Calculated properties

Within rev-vdW-DF2 on r2SCAN+rVV10 geometries, the reaction Si-O + HCl → Si-Cl + H-O of one molecule with one Si-O bond in amorphous SiO_x (x = 1.75) in a supercell of composition Si₄₀O₇₀ (at one 1.64 Å bond picked for a low product, with the attacked Si bonded to 3 O and 1 Si, and the leaving O to 2 Si at an angle of 139° to the bond) (remark: the same calculation in r2SCAN+rVV10 missed its lab check on reaction energies; the glass is a bond-switching model) is found to have a Δ_rE relative to the infinitely separated molecule and glass, negative if exoergic of -0.16 eV.
Within DD-PBE0 on HSE06 geometries, the Zr_Hf–Nᵢ pair in monoclinic HfO₂ (charge 0, spin 1/2, about C1 symmetry, nucleus: O with 1 Zr at 2.05 Å and 2 Hf at 2.06 to 2.10 Å, 3.67 Å from the atom with the most spin) (remark: this charge is never the stable one) is found to have a Fermi contact hyperfine coupling a_iso of ¹⁷O of -2.43 MHz, an axial component of the ¹⁷O hyperfine tensor, (A∥ − A_iso)/2 of -1.62 MHz, an oxygen-17 quadrupole coupling constant (QCC) of -0.92 MHz and a Voronoi spin population of the atom of 0.009 electrons.
Within r2SCAN+rVV10, an individual Ga atom on the (0001) surface of Zn (remark: this method missed its lab check on barriers) is found to have a lowest-barrier direction's hop activation energy of 0.020 eV.
Within hybrid DFT (HSE06), hydrogen interstitial (H_i) in a-In-Ga-Zn-O with In:Ga:Zn = 5:1:3 (mean over 4 sites with 3 In around the hydroxyl's O) (remark: a learned potential made the glass; not checked against measurements) is found to have a lowest barrier for a single proton hop to another O in the +1 charge state of 0.56 eV.
the aqueous conversion of [AsO(C2O4)(OH)]²⁻ (distorted seesaw, singlet, ligand bound by 2 carboxyl O) to [AsO(C2O4)(OH)]²⁻ (trigonal pyramidal, singlet, ligand bound by 1 carboxyl O) (ligand, in any protonation state: oxalate) was studied in LC-ωPBE-D3(BJ)/SMD//B3LYP-D4 with no outer waters (remark: not checked against measurements), where its standard free energy change ΔG° at 25 °C equals 3.7 kJ/mol.
the CH₂OH adsorbate on Ru(10-15) precovered with ethylcyclopentadienyl at an areal density of 1.8 nm⁻² (A = 1.69 nm²) was studied in RPBE//rev-vdW-DF2 (remark: the same calculation in rev-vdW-DF2 missed its lab check on clean surfaces), where its formation energy referenced to gas-phase CH₄, H₂O and H₂ equals 1.54 eV.
Within HISS, a N_O center in ZrSiO₄ (#141) (μ_tot(q = +2) = 1 μB, μ_tot(q = +1) = 0 μB, q = +1 in a metastable atomic configuration) (remark: one charge is never the lowest (negative U); the same atoms are lower as another defect; such values missed their lab check) is found to have a Franck–Condon energy E_FC in final charge state +2, from the ground-state geometry of initial charge state +1 of 1.36 eV, a S (q = +2, from the q = +1 geometry) of 24, a ħΩ (charge +2, +2/+1 configuration coordinate) of 51 meV, a Franck–Condon energy E_FC in final charge state +1, from the ground-state geometry of initial charge state +2 of 1.39 eV, a S (q = +1, from the q = +2 geometry) of 24 and a ħΩ (charge +1, +2/+1 configuration coordinate) of 53 meV.
Within ωB97X-D3(BJ), gaseous SiBr(OH)3 is found to have a μ_tot of 0.59 D.
Within harmonic transition-state theory on r2SCAN+rVV10//rev-vdW-DF2, the reaction RhCl(CO)2* → Rh(CO)2* + Cl* on Si-terminated MnP-type RhSi(011) (axes b < a < c) precovered with 7.6 Cl per nm² (1.58 nm² cell) (remark: the same calculation in rev-vdW-DF2 missed its lab check on clean surfaces' barriers; the layer rearranges into a higher form than its reference, and a lower one may exist; any barrier to entering the layer is left out; may be too fast, as any rise to the separated fragments isn't counted) is found to have a log10 of the reactive sticking coefficient at 300 °C, neglecting site blocking by the layer of 0.0.
the reaction Cu(Me-amd)* → Cu(CH3NC(CH3)NCH2)* + H* on Al-terminated θ-CuAl2(001) precovered with 21.9 Cu per nm² (1.46 nm² cell, Me-amd: N,N'-dimethylacetamidinate) was studied in rev-vdW-DF2 (remark: the layer has a lower arrangement that the search missed; the surface itself rearranges; counts from the reactant's rearranged layer; the top may be too high, as its layer is in a higher form than the reactant's; the layer is metastable), where its TS C···H distance (bond cleavage) equals 1.81 angstrom, its magnitude of the imaginary frequency at the transition state in the rigid-slab approximation equals 542 cm⁻¹, its q_ads(TS), net Bader charge equals -0.65 e and its zero-point energy correction to the forward activation energy equals -0.17 eV.
Within DFT (r2SCAN), Ni diffusing by the vacancy mechanism in RhAl (#221) (substituting for Rh, as a complex with a vacant Rh site) is found to have a Bader charge of Ni in the lowest-energy configuration of -1.65 e, a m_Ni, lowest-energy state of 0 Bohr magnetons, a defect-induced volume change upon relaxation, lowest-energy state of -6.6 Å³, a shortest Ni-Al distance in the lowest-energy state of 2.52 angstrom and a shortest Ni-Rh distance in the lowest-energy state of 2.91 angstrom.
Within DFT (r2SCAN), an O atom (bonded to 3 In and 1 Zn; 2.40 Å from the defect) at interstitial H (charge +1; as a hydroxyl; nearest metals In at 2.6 Å, In at 2.7 Å, In at 2.7 Å, In at 2.8 Å and In at 2.9 Å) in amorphous indium zinc oxide with an atomic In:Zn ratio of 1:1 (remark: not checked against measurements; a learned potential made the glass; without the cell's charged background, about 0.2 eV higher per unit of positive charge; with the core hole its sign may differ) is found to have a ΔE_B(O 1s, initial state) with respect to the pristine-film O average of -0.10 eV and a ΔE_B(O 1s, initial state) with respect to the same site in the defect-free cell of 0.14 eV.
Si₃H₈* → SiH₃SiHSiH₃* + H* over Si-terminated TaSi₂(10-12) in the presence of 7.9 CH₃ per nm² (A = 1.53 nm²) was studied in optB88-vdW//rev-vdW-DF2 (remark: the same calculation in rev-vdW-DF2 missed its lab check on clean surfaces' barriers; the surface itself rearranges; the layer rearranges into a lower form than its reference; an adsorbed state may be short-lived; it may split as it lands; the layer has a lower arrangement that the search missed; the saddle has no imaginary mode on a rigid slab; counts from the reactant's rearranged layer; the top may be too high, as its layer is in a higher form than the reactant's; the saddle is mainly another motion than the bond's breaking; further bonds break past the saddle), where its energy barrier for the surface reaction from the adsorbed initial state equals 1.87 eV.
Within DFT (r2SCAN), ZnS in the cubic F-43m structure with 1.56% of the S atoms replaced by Cl (4.0×10²⁰ cm⁻³) (neutral dopants on a regular lattice, r2SCAN cell of the dopant-free crystal, SOC off) (remark: the same calculation in HSE06 missed its lab check) is found to have an E_F − E_V of 3.389 eV, an upward shift of the absorption onset energy of 0.747 eV, an electron effective mass from the plasma frequency of 0.367 m_e and a bare plasma frequency ω_p of 1.22 eV.
Within DFT (PBEsol), the band of the symmetric C-H stretch of CH3 bonded to N (one mode per cell) at the reacting site after the step SiMe3(NMe2) → SiMe3* + NMe2* on W(110)-(2×1)-O surface, 0.5 ML O in threefold hollows (simulation cell of 1.1 nm²) (remark: such values missed their lab check in r2SCAN+rVV10; the product may have lower forms) is found to have a harmonic frequency of 2902 cm⁻¹.
Within HSE06 on r2SCAN geometries, an In atom (bonded to 5 O; 3.06 Å from the defect) at an O vacancy (charge +2; the missing O was bonded to 4 In; nearest metals In at 2.3 Å, In at 2.5 Å, In at 2.5 Å, In at 3.1 Å and In at 3.6 Å) in amorphous In-Ga-Zn-O (In:Ga:Zn = 10:1:1) (remark: such values missed their lab check, which had only other elements; a learned potential made the glass) is found to have an indium-115 quadrupolar coupling C_Q of -351 MHz.
interstitial O in amorphous Ga-Zn oxide (Ga:Zn = 2:1) (at a site where it rests at charge 0 as a peroxide ion, with O bonded to Ga at 1.95 Å, Zn at 2.03 Å, Ga at 2.03 Å, and O bonded to Ga at 1.99 Å, Zn at 2.22 Å) was studied in HISS (remark: a learned potential made the glass; not checked against measurements, and a related check on crystals missed; a single hole may be bound too weakly; one site in one model; includes a lasting rearrangement of the glass; a lower form of another sort isn't counted), where its defect correlation energy U_eff equals -1.44 eV.
Within PBEsol on HSE06 geometries, the Fe_Ga–Fᵢ pair in wurtzite GaN (#186) (charge -1, spin 5/2, about Cs symmetry, nucleus: Ga with 4 N at 1.91 to 1.95 Å, 3.2 Å from the atom with the most spin, mean of 2 alike) is found to have a C_Q(⁶⁹Ga) of -7.26 MHz and a Voronoi spin population of the atom of 0.011 electrons.
Within r2SCAN+rVV10//rev-vdW-DF2, the CO₂ adsorbate on Rh(100) (remark: the same calculation in rev-vdW-DF2 missed its lab check on binding energies) is found to have a Gibbs adsorption energy within the harmonic approximation at 200 °C and 10 Pa of 0.41 eV, a Gibbs adsorption energy within the harmonic approximation at 300 °C and 10 Pa of 0.66 eV and a Gibbs adsorption energy within the harmonic approximation at 400 °C and 10 Pa of 0.90 eV.
Within DFT (r2SCAN), the Al_Si–Cuᵢ pair in α-quartz SiO₂ (charge 0, atom: Al with 4 O at 1.70 to 1.78 Å, part of the defect) is found to have an Al Bader charge q (ground state) of 2.51 e.
W diffusion along the Σ9 (221)[1-10] symmetric tilt grain boundary in fcc Ir was studied in DFT (PBEsol) (remark: the same calculation in r2SCAN missed its lab check), where its migration barrier of the W_Ir–V_Ir complex in the [1-10] direction equals 2.00 eV, its migration barrier of the W_Ir–V_Ir complex in the [11-4] direction equals 2.18 eV, its W interstitial(cy) migration barrier along [1-10] equals 1.69 eV and its W interstitial(cy) migration barrier along [11-4] equals 2.23 eV.
The reaction BCl* → B* + Cl* (decomposition of an adsorbed fragment; the group's Cl moves to a surface Ge atom that is two bonds from its site) bridging the two atoms of one dimer (Ge and Ge) on otherwise clean Si(001)-2×1, with its top layer of Ge (2.36 nm² cell) was studied in HSE06-D3(BJ)//r2SCAN+rVV10 (remark: r2SCAN+rVV10 missed its lab check on barriers; a state with two lone dangling bonds may have a lower, spin-polarized form; the reference surface isn't in its lowest form), where its barrier height ΔE‡ equals 1.52 eV and its reverse barrier equals 0.54 eV.
the reaction Si3H8* → SiH3SiH2* + SiH3* on Ni-terminated δ-Ni2Si(100) (axes b < a < c) precovered with 5.7 Cl per nm² (A = 1.05 nm²) was studied in harmonic transition-state theory on r2SCAN+rVV10//rev-vdW-DF2 (remark: the same calculation in rev-vdW-DF2 missed its lab check on clean surfaces' barriers; only an estimate, as no saddle converged), where its log10 of the reactive sticking coefficient at 300 °C, neglecting site blocking by the layer equals 0.0.
Within DD-PBE0 on HSE06 geometries, a Pt_Ge center in diamond-cubic Ge (at the measured lattice, charge +1, spin 1/2, about C3v symmetry, nucleus: Ge with 1 Pt at 2.41 Å and 3 Ge at 2.46 Å, 2.41 Å from the atom with the most spin) (remark: sensitive to the k-mesh; rough, as it's sensitive to the k-mesh; the isotropic part lacks core polarization) is found to have an isotropic ⁷³Ge hyperfine constant of -58.9 MHz and an anisotropic ⁷³Ge hyperfine coupling constant b (A∥ = a + 2b) of -8.45 MHz.
[Hg(C₅H₇O₂)(H₂O)₃]⁺(aq) ⇌ [Hg(C₅H₇O₂)(OH)](aq) + 2 H₂O + H⁺(aq) (ligand, in any protonation state: acetylacetonate) was studied in r2SCAN-D4/SMD//B3LYP-D4 with no outer waters and a literature proton hydration energy (remark: the same calculation in ωB97M-V/SMD missed its lab check; the method's mean absolute error on like measurements is 4.0 log units), where its −log₁₀ K_a (T = 25 °C) equals -1.5.
An O atom (bonded to 1 In, 1 Ga and 1 Zn; 3.83 Å from the defect) at an O vacancy holding two H (charge +2; as one H on metal and a hydroxyl; the missing O was bonded to 2 In and 1 Ga; nearest metals Ga at 1.7 Å, In at 2.3 Å, In at 2.9 Å, In at 3.3 Å and Zn at 3.4 Å) in amorphous In-Ga-Zn-O (In:Ga:Zn = 3:1:1) was studied in DFT (r2SCAN) (remark: not checked against measurements; a learned potential made the glass; includes a lasting rearrangement of the glass; without the cell's charged background, about 0.2 eV higher per unit of positive charge; with the core hole its sign may differ), where its ΔE_B(O 1s, initial state) with respect to the pristine-film O average equals 0.18 eV and its ΔE_B(O 1s, initial state) with respect to the same site in the defect-free cell equals 0.17 eV.
Within r2SCAN+rVV10, the ligand transfer F* + SiCl4 → Cl* + SiFCl3, which hands Cl to a top Hf atom (originally bonded to 6 F; already with 2 Cl in place of as many F) on HfF₄ (100) surface (cell area 1.52 nm²) is found to have a Cl-Hf separation at the saddle point (bond formed in the reaction) of 2.65 angstrom, a Si-F separation at the saddle point (bond formed in the reaction) of 1.83 angstrom, a Si-Cl separation at the saddle point (bond broken in the reaction) of 2.38 angstrom and a lower bound on the imaginary-mode wavenumber of the transition state of 42 cm⁻¹.
Within DFT (r2SCAN), dissolved Os in NbSi2 (P6222) (rich limits set by the pure elements or spontaneous vacancies, ignoring other compounds) (remark: not checked against measurements) is found to have a Nb-rich equilibrium activation enthalpy of interstitial diffusion, with its most stable site as the zero of energy of 3.50 eV and a Si-rich equilibrium activation enthalpy of interstitial diffusion, with its most stable site as the zero of energy of 5.10 eV.
Within PBEsol ΔSCF on r2SCAN+rVV10 geometries, a Cl atom (in Cl2Si; bonded to Si; accepting an H bond from O; Cl-Si 2.23 Å) of the adsorbed product of the step O-H* + O-SiCl3* → (O)2SiCl2* + HCl (earlier: SiCl4 binds at O-H and loses Cl as HCl) on hydroxylated α-Al2O3(0001), with 15.3 bridging OH per nm² (coverage 0.73 per nm²) (remark: its lab check passed, but had no case like this; the product may have lower forms) is found to have a Cl 2p3/2 core-level binding energy (CLBE, from the surface's pre-adsorption vacuum level, aligned to one measured peak) of 202.69 eV.
A N_O center in HfZrO₄ (#7) (on the O sublattice with 2 Hf and 1 Zr neighbours, average bond length 2.11 Å, total magnetization 1 μB for q = +2 and 0 μB for q = +1, in a metastable structure at q = +1) was studied in DFT (r2SCAN) (remark: such barriers missed their lab check, and real ones can be far lower), where its ΔE_b for electron capture, q = +2 (classical, from potential energy curves along the configuration coordinate) equals 1.01 eV and its Marcus electron-capture barrier, q = +2 equals 0.81 eV.
2H-MoSe2 (P63/mmc) with Ru on 4.17% of the Mo sites (6.7×10²⁰ cm⁻³) (bulk layered crystal, periodic array of neutral dopants, at the undoped r2SCAN+rVV10 lattice, site symmetry mm2, no spin-orbit coupling) was studied in r2SCAN on r2SCAN+rVV10 geometries (remark: not checked against measurements; another form is close in energy, and other methods may prefer it), where its valence-band shift ΔE_v relative to the undoped crystal, aligned at the host cores equals -0.080 eV, its VBM spectral weight equals 85 %, its Ru character of the VBM equals 5.6 %, its energy shift of the bottom of the conduction band on doping, with the cores of the host atoms lined up equals -0.012 eV, its band-unfolding weight of the CBM state equals 67 % and its atom-projected weight of Ru at the conduction band edge E_C equals 3.1 %.
Zn–S bond cleavage in Zn(OH)(H₂O)₂-SH (a cluster model of ZnS) by H₃PO₄ in aqueous solution (extra explicit waters: 3, etchant: 1 M, path: new group binds to the metal first) was studied in ωB97M-V/SMD//B3LYP-D4 (remark: this method missed its lab check; the change with temperature is unreliable; the metal has fewer neighbors than in many solids, so may react far more easily than its film; the metal may hold too few waters; ωB97M-V's barriers on metals are below measured ones), where its activation free energy at 80 °C (largest rise from the reactants or any earlier minimum) equals 55.9 kJ/mol, its base-10 logarithm of the per-bond Eyring rate in s⁻¹ at 80 °C and an etchant concentration of 1 mol L⁻¹ equals 4.6, its activation free energy at 160 °C (largest rise from the reactants or any earlier minimum) equals 56.7 kJ/mol and its base-10 logarithm of the per-bond Eyring rate in s⁻¹ at 160 °C and an etchant concentration of 1 mol L⁻¹ equals 6.1.